Simulation summary

[DFT (r2SCAN)] Sc3RuZn2 (P4/mmm): shear modulus = 53.0 GPa, Young's modulus = 135 GPa, Poisson ratio = 0.27, density = 5.70 g/cm³, hydrostatic bulk modulus = 97.3 GPa, universal anisotropy index = 0.35
[r2SCAN+rVV10] GaY5Te4 (I4/m): reflectance (450 nm) = 28 %, reflectance (550 nm) = 32 %, reflectance (633 nm) = 33 %, reflectance (650 nm) = 34 %
[r2SCAN+rVV10] Fr2AsCl5 (I4mm): electrons per atom (filled shells, As 4s) = 1.9, band centre from the valence band top (filled shells, As 4s) = -9.23 eV, electrons per atom (filled shells, As 4p) = 2.3, electrons per atom (filled shells, Cl 3p) = 5.5, band centre from the valence band top (filled shells, Cl 3p) = -1.81 eV
[DFT (r2SCAN)] Zr5Rh2In4 (Pbam): electrons per atom (filled shells, In 5p) = 2.3, band centre from the Fermi level (filled shells, In 5p) = -2.83 eV